DFT results

Task: estimate the RPBE result for a fluorine adatom on niobium (110) (remark: the same calculation in r2SCAN+rVV10 missed its lab check on barriers).
Answer: hopping diffusion barrier in the easiest direction 0.124 eV

Task: estimate the DFT-PBEsol result for a silver adatom on tungsten (211) (remark: the same calculation in r2SCAN+rVV10 missed its lab check on barriers; the search for paths was incomplete; a saddle lies slightly off the traced path).
Answer: hopping diffusion barrier in the easiest direction 0.256 eV and hopping diffusion barrier in the second easiest direction 0.744 eV